First-principles data

Task: estimate the DSH result for a Zr atom occupying a Se lattice site in orthorhombic strontium selenite [Pnma] (on 1 of 8 sublattice sites).
Answer: theoretical largest E<sub>g</sub> near the Fermi energy 6.980 eV and theoretical gap between the highest occupied and lowest unoccupied levels 6.980 eV

Task: estimate the PBEsol result for tetragonal GaScY [P4/nmm].
Answer: ΔH<sub>f</sub> -0.47 eV atom⁻¹

Task: estimate the HSE06 result for the rhombohedral cesium hexafluoroaurate (11-20) surface [R-3m] (16.1 Å thick layer).
Answer: E<sub>surf</sub> 0.07 J m⁻²

Q: What does r2SCAN+D3(BJ)-ATM give for Hf3TiSe8 [P2/m]?
A: The electronic density of states near the Fermi level (within about 0.4 eV) is 0.104 states/eV per atom.

Task: estimate the r2SCAN-L result for I substituting for Br in Cs2OsCl5Br [I4mm] (1 in 4) (remark: doubtful: it includes the strain energy of another functional's geometry).
Answer: substitution energy 0.50 eV

Task: estimate the SevenNet-0 (machine-learned potential) result for Ba substituting for La in CsRbLa2O4 [P-6m2] (1 in 8).
Answer: substitution energy 3.55 eV

Q: What does PBEsol give for a Mg atom occupying an Al lattice site (6-fold site) in theta-alumina [C2/m] (on 1 of 12 sublattice sites) (remark: doubtful)?
A: The cell spin magnetic moment is 0.496 Bohr magnetons and the largest on-site spin moment is 0.083 Bohr magnetons.

Task: estimate the HSE06 result for the orthorhombic AlCoMnB<sub>2</sub> (010) surface [Amm2] (7.2 Å thick layer) (remark: doubtful: it includes the strain energy of another functional's geometry).
Answer: E<sub>surf</sub> 1.62 J m⁻²

Task: estimate the HSE06 result for the orthorhombic Mn<sub>2</sub>LaSiN (100) surface [Cmcm] (3.8 Å thick layer) (remark: not the ground state; doubtful).
Answer: spin polarisation in the vicinity of the Fermi level 7.93 %

Q: What does r2SCAN give for tetragonal MgLa<sub>4</sub>Sr [P4/mmm]?
A: The volume is 38.1 A^3/atom.

Q: What does r2SCAN give for a neutral Zn-site vacancy (5-fold site) in tetragonal Zn<sub>4</sub>YSr<sub>3</sub> [P4/mmm] (calculated in a cell of 32 atoms)?
A: The electronic density of states near the Fermi level (within about 0.4 eV) is 0.701 states/eV per atom.

Task: estimate the PBEsol result for the trigonal Sn<sub>2</sub>Ir<sub>2</sub>Mg (11-20) surface [P-3m1] (8.9 Å thick layer).
Answer: E<sub>surf</sub> 1.19 J m⁻²